Within r2SCAN meta-GGA, an Ag dopant on a Pt site in L12 Pt3V (1 out of 24) is found to have a lattice parameter a of 3.904 angstrom, an average distance from the impurity site to the 12 nearest atoms of 2.780 angstrom and a relative variation of the volume per atom of 0.423 %.

Cs4Pb4I7Cl5 (Pm) was studied in r2SCAN meta-GGA, where its V/N equals 42.4 A^3/atom.

The neutral O self-interstitial in trigonal Ba3MnO9Ti2 (P-3m1, trigonal) (supercell of 45 atoms) was studied in vdW-DF-C09, where its computed largest energy gap near the Fermi level equals 1.046 eV and its computed E_gap (HOMO-LUMO) equals 1.046 eV.

A Ti dopant on an Al site (site 9 of 9) in triclinic ordered In0.1Al0.9Sb (P1, triclinic) (1 out of 18) was studied in PBEsol+SOC, where its net magnetic moment of the simulation cell (spin only) equals 1.003 μ_B, its highest spin moment of any atom equals 0.824 μ_B and its largest single-atom μ_orb (magnitude) equals 0.032 μ_B.

Within PBEsol+DMFT, a Zr dopant on a Nb site in cubic CoMoNb2 (Fm-3m, cubic) (1 out of 16) is found to have a largest local d moment surviving at long times in the paramagnet of 0.641 μ_B and a largest instantaneous d-shell moment m_inst of 1.732 μ_B.

Within DFT (PBEsol), tetragonal TeTi2(1 0 0) surface (I4/mmm, tetragonal) (d_slab = 8.7 Å) is found to have an average DOS within approximately ±0.2 eV of the Fermi level of 1.056 states/eV per atom.

orthorhombic CoMnNi14Pd6Pt2 (Fmm2, orthorhombic) was studied in r2SCAN meta-GGA, where its net magnetization equals 0.82 μ_B/atom.

Al substituting for Zn in Mg5AgZn2 (Fmmm) (1 in 8) was studied in rVV10, where its average DOS within approximately ±0.4 eV of the Fermi level equals 0.343 states/eV per atom.

trigonal I6KMnSb (P312, trigonal) was studied in DFT-LDA (remark: doubtful: it includes the strain energy of another functional's geometry), where its enthalpy of formation equals -0.91 eV/atom.

tetragonal Ir2MgY3(1 0 1) surface (P4/mmm, tetragonal) (d_slab = 9.9 Å) was studied in HSE06 hybrid DFT, where its computed energy band gap equals 0.00 eV.

monoclinic Al2Bi3Cd3GaTe3 (Cm, monoclinic) was studied in HISS, where its computed energy band gap equals 0.55 eV.

A Pt dopant on a Mg site in pyrite-type MgO2 (dopant: Pt, 6.25%) was studied in r2SCAN meta-GGA (remark: doubtful: the cell's symmetry or starting geometry may have kept it from a lower structure), where its lattice parameter a equals 4.862 angstrom, its average distance from the impurity site to the 6 nearest atoms equals 2.217 angstrom and its relative variation of the volume per atom equals 1.763 %.

A Ru dopant on a Fe site in rhombohedral FeNb3Zr2 (R-3m, rhombohedral) (1 out of 4) was studied in mBEEF, where its average DOS within approximately ±0.4 eV of the Fermi level equals 0.903 states/eV per atom.

rhombohedral Cl12CsI2Rb (R-3m, rhombohedral) was studied in TASK, where its photon energy at which the absorption coefficient reaches 10 μm⁻¹ equals 3.010 eV, its optical reflectance for 589 nm light equals 13.62 %, its index of refraction at 589 nm equals 2.170, its optical constant k at λ = 589 nm equals 0.000, its index of refraction at 193 nm equals 0.016 and its optical constant k at λ = 193 nm equals 1.348.

tetragonal Cs2I4Mg (I4/mmm, tetragonal) was studied in HSE06 hybrid DFT, where its enthalpy of formation equals -1.56 eV/atom.

In the lab, NaS2Tb (R-3m) shows a = 3.989, c = 19.87 Å (α-NaFeO2 type, X-ray diffraction). rhombohedral NaS2Tb (R-3m, rhombohedral) was studied in DFT (PBEsol), where its lattice parameter a equals 3.953 angstrom, its c-axis length equals 19.71 angstrom, its ρ equals 4.594 g/cm^3, its ⟨d_NN⟩ equals 2.772 angstrom and its shortest interatomic contact equals 2.729 angstrom.

tetragonal Pt4Sc5Zn (P4/mmm, tetragonal) was studied in AM05, where its average DOS within approximately ±0.4 eV of the Fermi level equals 0.658 states/eV per atom.

A neutral missing O atom (site 4 of 5) in triclinic Al2Cs2O9P2 (P-1, triclinic) (supercell of 45 atoms) was studied in HSE06 hybrid DFT, where its computed largest energy gap near the Fermi level equals 5.373 eV and its computed E_gap (HOMO-LUMO) equals 5.373 eV.

Within HSE06 hybrid DFT, double perovskite CaF6He2Zr(1 1 0) surface (d_slab = 6.0 Å) is found to have a ⟨d_NN⟩ of 2.189 angstrom, a film thickness (nucleus to nucleus) of 6.017 angstrom and a shortest interatomic contact of 1.901 angstrom.

A neutral Ag-on-Co antisite defect (next to 5 Ag, 2 Co and 5 Cu) in monoclinic Ag3Co2Cu2 (Cm, monoclinic) (35-atom simulation cell, with respect to the elemental phases) was studied in MACE-MPA-0 (machine-learned potential), where its formation enthalpy equals -0.66 eV.

WFe4Al (F-43m) was studied in v2-sregTM, where its average DOS within approximately ±0.4 eV of the Fermi level equals 0.795 states/eV per atom, its spin polarization ratio near the Fermi energy equals -6.11 % and its highest spin moment of any atom equals 1.806 μ_B.

monoclinic ordered Sr0.5Ca0.5O2(0 1 0) surface (C2/m, monoclinic) (d_slab = 9.5 Å) was studied in HSE06 hybrid DFT, where its EA equals 0.72 eV.

Within MACE-MPA-0 (machine-learned potential), a Ti dopant on a Nb site (site 1 of 2) in monoclinic Nb3Ni5Sb5 (C2, monoclinic) (1 out of 6) is found to have an energy of substitution of -1.12 eV.

Within SOGGA, a neutral Al vacancy (site 2 of 3) in Cu2GaAl3 (P-4m2) (48-atom cell, from the pure elements) (remark: doubtful: it includes the strain energy of another functional's geometry) is found to have a formation enthalpy of 2.33 eV.